{"formula": "Cu2ZrTeS2", "sg": "C2/m", "xc": "DFT-r2SCAN", "ΔE_mix vs. C2/m Cu2ZrTe3 and C2/m Cu2ZrS3 [meV per atom]": 32.53}